Computed values

Task: estimate the rev-vdW-DF2 result for Ru(chd) adsorbed on Ru(10-15) precovered with 11.8 O per nm² (1.35 nm² cell, chd: 1,3-cyclohexadiene) (remark: this method missed its lab check on clean surfaces; the layer rearranges into a higher form than its reference, and a lower one may exist; the search may have missed a lower arrangement of the layer; it binds differently on the clean surface).
Answer: ΔE_ads relative to the clean surface (positive = weaker adsorption) 1.42 eV

Task: estimate the r2SCAN ΔSCF result for a Zn atom (neighbours O at 1.82, 1.90 and 1.93 Å; nearest metal In at 3.02 Å; 2.03 Å from the defect) at an O vacancy (charge +2; the missing O was bonded to 1 In and 2 Zn; nearest metals Zn at 2.0 Å, In at 2.1 Å, Zn at 2.4 Å, Zn at 3.4 Å and Zn at 3.4 Å) in amorphous In-Zn oxide (In:Zn = 1:1) (remark: not checked against measurements; a learned potential made the glass; includes a lasting rearrangement of the glass; without the cell's charged background, about 0.2 eV higher per unit of positive charge).
Answer: core-electron binding energy shift ΔCEBE of Zn 2p from the Zn mean in the defect-free film 0.90 eV

Q: What does HSE06 on r2SCAN+rVV10 geometries give for ferroelectric orthorhombic (Pca2_1) Hf0.5Zr0.5O2 with 3.12% uncompensated oxygen vacancies (per O site) (ε = -2% (biaxial), (001) film, Hf16Zr16O62 SQS supercell, uniform P reversal, oxygen moving across the cation planes via a Pbcm structure) (remark: not checked against measurements)?
A: The polarization switching barrier is 145.5 meV per formula unit.

Q: What does HSE06 on r2SCAN geometries give for an O atom (bonded to 4 Ga; to 3 Ga without the defect; 3.12 Å from the defect) at an O vacancy (charge +2; the missing O was bonded to 3 Ga; nearest metals Ga at 1.8 Å, Ga at 2.4 Å, Ga at 2.6 Å, Ga at 2.9 Å and Ga at 3.3 Å) in non-crystalline Ga-Zn oxide of metal composition Ga:Zn = 5:1 (remark: such values missed their lab check; a learned potential made the glass; includes a lasting rearrangement of the glass; the sign means little, as η is near 1)?
A: The C_Q (e²qQ/h) of ¹⁷O is 1.35 MHz.

Task: estimate the r2SCAN-D4/SMD//B3LYP-D4 result for In–N bond scission in In(OH)F(H2O)-NHIn(OH)2(H2O), a molecular model of InN, via acidic hydrolysis with H3O⁺ in water (3 additional explicit water molecules, 1 M etchant, hydrolysis) (remark: this method missed its lab check; the metal has fewer neighbors than in many solids, so may react far more easily than its film; the metal may hold too few waters; ωB97M-V's barriers on metals are below measured ones; forms with a further bridge, which can be much lower, were left out).
Answer: log₁₀(k_TST/s⁻¹) per bond (25 °C, [etchant] = 1 M) -0.1

Q: What does r2SCAN ΔSCF on r2SCAN+rVV10 geometries give for a surface Ga atom (bonded to H and 3 O; 0.2 Å above the adsorbate-free surface's top heavy atom) beside reacted SiH3(NiPr2) (split into C6H16NSi (on Ga and O) and H (on Ga)) on bare (010)-oriented β-Ga2O3 surface (surface coverage 0.73 nm⁻²) (remark: its lab check passed, but had no case like this; the surface is metastable, as it has a lower form; other products may be lower)?
A: The Ga 2p3/2 CLS relative to the substrate component is -0.18 eV, the initial-state component of the Ga 2p3/2 binding energy shift with respect to the substrate line is -0.04 eV and the Ga 2p3/2 core-level shift from the substrate line (final-state part only) is -0.14 eV.

Q: What does DFT (r2SCAN) give for a defect pair of Sn replacing Ga and N replacing As in GaAs (charge -1, C3v symmetry, atom: the defect's N, with 3 Ga as neighbours)?
A: The highest local vibrational mode (LVM) frequency with only this atom allowed to move is 582 cm^-1, the Einstein wavenumber along the intermediate principal axis (all other atoms fixed) is 580 cm^-1 and the ν̃_E (softest axis, all other atoms fixed) is 173 cm^-1.

Task: estimate the r2SCAN on HSE06 geometries result for a defect pair of Li replacing Ga and Ge replacing Ga in GaN (charge 0, spin 1/2, about Cs symmetry, nucleus: N with 4 Ga at 1.94 to 1.96 Å, 2.99 Å from the atom with the most spin, mean of 2 alike) (remark: in a test radical the isotropic part was over 25% off the all-electron value).
Answer: a_iso(¹⁴N) 4.82 MHz and ¹⁴N anisotropic hyperfine constant b (A∥ = a + 2b) 2.80 MHz

Q: What does rev-vdW-DF2 give for an ordered monolayer of the phosphonic acid C18H39O3P (R-PO(OH)2 → RPO3H* + ½ H2, R = octadecyl) on clean Ir(111) (5.24 molecules/nm², 1 per cell) (remark: not checked against measurements; a thicker slab probably binds a little more strongly)?
A: The average reaction energy per adsorbate (uncoated surface and gas as reference, negative = favourable) is -2.60 eV and the ΔE_rxn per unit area (vs uncoated surface + gas, negative if exothermic) is -13.6 eV/nm².

Q: What does DFT (r2SCAN) give for an O atom (bonded to 2 In and 1 Ga; to 1 In, 1 Ga and 2 Zn without the defect; 1.73 Å from the defect) at an O vacancy (charge +2; the missing O was bonded to 3 In and 1 Ga; nearest metals In at 2.0 Å, In at 2.2 Å, Ga at 2.4 Å, In at 2.8 Å and Zn at 3.6 Å) in amorphous InGaZnO4 with a low mass density of 4.75 g cm⁻³ (remark: not checked against measurements; a learned potential made the glass; includes a lasting rearrangement of the glass; without the cell's charged background, about 0.2 eV higher per unit of positive charge; with the core hole its sign may differ)?
A: The ΔE_B(O 1s, initial state) with respect to the pristine-film O average is -0.02 eV and the defect-induced initial-state shift in the O 1s binding energy of the same atom is -0.26 eV.

Q: What does ωB97M-V/SMD//B3LYP-D4 give for the second intermediate in the aqueous cleavage of the Si-O bond of SiF3-OSn(OH)3 (a cluster model of a silicate of Sn) by acid hydrolysis with H3O⁺ (3 further explicit waters, etchant at 1 mol/L, associative path; at this point: adduct)?
A: The Wiberg bond index of the Si–O bond to the leaving group is 0.48, the IAO-derived charge of the silicon center is 2.03 e and the IAO atomic charge on the departing O atom is -0.84 e.

Task: estimate the LAK on r2SCAN geometries result for a Zn atom (bonded to 4 O; 3.91 Å from the defect) at an O vacancy (charge 0; the missing O was bonded to 1 In and 2 Zn; nearest metals Zn at 1.9 Å, Zn at 2.0 Å, Ga at 2.7 Å, In at 2.7 Å and Zn at 3.5 Å) in amorphous In-Ga-Zn-O (In:Ga:Zn = 1:1:2) (remark: such values missed their lab check; a learned potential made the glass).
Answer: nuclear quadrupole coupling constant C_Q of ⁶⁷Zn 33.2 MHz

Task: estimate the binary-encounter-Bethe (BEB) theory on G0W0 levels//ωB97X-D3(BJ) result for gaseous TeH(OtBu) (name: (tert-butoxo)hydridotellurium) (remark: not checked against measurements).
Answer: E(σ_max) for electron-impact ionization 70 eV

Task: estimate the DFT (r2SCAN) result for Se replacing O in rhombohedral YOF.
Answer: Q_Bader(Se), q = +6 1.99 e, Q_Bader(Se), q = +4 0.81 e, Q_Bader(Se), q = +2 -0.17 e, Q_Bader(Se), q = 0 -1.19 e, Q_Bader(Se), q = -1 -1.21 e and Q_Bader(Se), q = -2 -1.23 e

Q: What does r2SCAN+rVV10//rev-vdW-DF2 give for the reaction Hf(CH3O)(MeCp)2(CH3)(g) + SiHCl3(g) → HfSi(s) + 2 cyclo[C(CH2)CHCHCHCH](g) + CO(g) + H2(g) + CH4(g) + 3 HCl(g) (remark: this method missed its lab check, putting depositions too far uphill)?
A: The reaction energy (electronic) is 8.55 eV, the Gibbs free energy of reaction at 200 °C and 1 bar partial pressure of each gas is 3.94 eV, the Gibbs free energy of reaction at 300 °C and 1 bar partial pressure of each gas is 3.11 eV and the Gibbs free energy of reaction at 400 °C and 1 bar partial pressure of each gas is 2.29 eV.

Task: estimate the r2SCAN+rVV10 result for the reaction Cu* + Cl* + C2H6(g) → Cu(C2H5)* + HCl(g) at a top Cu atom (originally bonded to 3 Cl) on CuCl (110) (cell area 1.60 nm²) (remark: not checked against measurements; the whole slab distorted, so it may not be the real surface).
Answer: energy of reaction for ligand uptake 1.80 eV

Q: What does r2SCAN+rVV10 give for an F atom (bonded to Mo, and to Mg of the surface; one of 4 alike) of intact adsorbed MoF6 on clean (100) surface of MgO (surface coverage 0.71 nm⁻²) (remark: a bond of the surface opens)?
A: The r(F-Mo) is 1.94 Å, the bond length between adsorbate F and surface Mg is 2.04 Å and the vertical offset Δz from the highest non-H atom of the pre-adsorption surface is 2.1 Å.

Q: What does ωB97M-V//r2SCAN+rVV10 give for the reaction Zr(NH2)3* + F* → ZrF(NH2)3(g) at the added Zr atom (originally bonded to 6 F) on β-ZrF4(100) with one added ZrF4 unit (1.54 nm² cell) (remark: not checked against measurements; a state may be metastable)?
A: The desorption energy (E_des) of the etch product is 3.49 eV.

Task: estimate the HSE06 on r2SCAN geometries result for a hydroxyl's H at interstitial H (charge -1; with two electrons trapped on metals) in non-crystalline Ga-Zn oxide of metal composition Ga:Zn = 1:5 (remark: such values missed their lab check, which had only other elements; a learned potential made the glass; some sites may ionize in a larger cell; most sites include a lasting rearrangement of the glass; most sites are probably less stable than at charge +1).
Answer: avg. absolute ²H QCC (C_Q, 30 sites) 0.244 MHz, ²H C_Q magnitude (min. of 30 sites) 0.155 MHz, upper end of the range of ²H C_Q magnitudes at 30 sites 0.310 MHz, standard deviation (1σ) of the magnitude of the ²H quadrupolar coupling constant C_Q over 30 sites 0.043 MHz, unsigned quadrupolar coupling C_Q of the ²H nucleus, average of the 5 sites where its oxygen atom has bonds to 1 Ga and 1 Zn 0.242 MHz and unsigned quadrupolar coupling C_Q of the ²H nucleus, average of the 3 sites where its oxygen atom has bonds to 1 Ga and 2 Zn 0.231 MHz

Q: What does r2SCAN+rVV10 give for the reaction CoCp(CO)2 → Co(C5H5)(CO)* + CO* (dissociative adsorption) on adsorbate-free TiN(100) (surface supercell of 1.16 nm²) (remark: not checked against measurements; its electronic state is in doubt)?
A: The ΔE_ads before reaction (negative if bound) is -1.37 eV.

Q: What does DFT-PBEsol give for Ru2Al3 (I4/mmm) (Os2Al3-type crystal, [1-10] shear loading on (110), cell otherwise free to relax) (remark: not checked against measurements)?
A: The shear strain (engineering) at peak stress is 17.5 %.

Task: estimate the PBEsol on rescaled r2SCAN geometries result for cleavage along a (111) plane doped with Ru at Cu sites in Cu (Fm-3m) (ruthenium sheet concentration 18.09/nm², equivalent to 1 in each primitive planar cell, neutral supercell, split at an interlayer distance of 2.06 Å) (remark: the same calculation in r2SCAN missed its lab check; may be of another magnetic state).
Answer: relaxed ΔW_sep per Ru atom (bulk-to-surface E_seg, negative if embrittling) 0.22 eV and relative change in relaxed work of separation with respect to the pure crystal 19.1 %

Q: What does r2SCAN+rVV10 give for the ligand transfer F* + HCl → Cl* + HF, which hands Cl to a top Al atom (originally bonded to 5 F) on fivefold-coordinated site on the α-AlF3 (01-12) surface (cell area 1.92 nm²) (remark: not checked against measurements; the ligand ends on another atom)?
A: The reaction energy at infinite separation of both reactants and products is 0.35 eV.

Task: estimate the ωB97M-V/C-PCM//B3LYP-D4 with no outer waters result for the aqueous equilibrium [Cu(H2PO4)2(H2O)4] + H2PO4⁻ ⇌ [Cu(H2PO4)3(H2O)2]⁻ + 2 H2O (ligand, in any protonation state: phosphate) (remark: the same calculation in ωB97M-V/SMD missed its lab check).
Answer: lg K for complex formation at 25 °C 7.5